Simulation summary

tetragonal Ni₂BaAs₂ (I4/mmm), phosphorus-on-arsenic substitution (P_As), 25% P substitution / r2SCAN meta-GGA / electronic density of states near the Fermi level (within about 0.4 eV) 0.641 states/eV per atom
ordered Ta₀.₅Nb₀.₅N (P-6m2), hafnium-on-tantalum substitution (Hf_Ta), 1 out of 9 / DFT (PBE) / electronic density of states near the Fermi level (within about 0.4 eV) 0.227 states/eV per atom
HfTi4S3Se7 (P3m1), P substituting for S (site 3 of 3), 11.1% P / DFT (PBE) / electronic density of states near the Fermi level (within about 0.4 eV) 0.281 states/eV per atom
Sn2GeSi (P3m1), neutral Sn vacancy (next to 1 Ge and 3 Sn), 36-atom cell / DFT (PBE) / electronic density of states near the Fermi level (within about 0.4 eV) 0.257 states/eV per atom
HfSeTe, antimony-on-selenium substitution (Sb_Se) in a sheet, 25% Sb substitution / WC / electronic density of states near the Fermi level (within about 0.4 eV) 0.275 states/eV per atom
MoNbGe₂Si₂ (P1) / DFT (PBE) / electronic density of states near the Fermi level (within about 0.4 eV) 0.304 states/eV per atom
HfTa2ZrSi4 (Pmm2), Nb substituting for Ta (site 1 of 2), under +2% of biaxial strain in the (001) plane ({10-10} on the underlying hexagonal axes), 25% Nb / DFT-LDA / electronic density of states near the Fermi level (within about 0.4 eV) 0.498 states/eV per atom
PbGeCSi (R3m), nitrogen-on-carbon substitution (N_C), 25% N substitution / r2SCAN meta-GGA / electronic density of states near the Fermi level (within about 0.4 eV) 0.140 states/eV per atom